Computed values

C₁₀H₆Ga₂F₄N₄ (C2/m) was studied in r2SCAN+D3(BJ) (remark: doubtful: it relaxed to a cell whose proportions differ from the given one's by over 8%), where its atomic volume equals 11.7 A^3/atom.
Within r²SCAN, B2SbAs (Cm) is found to have an atomic volume of 15.9 A^3/atom.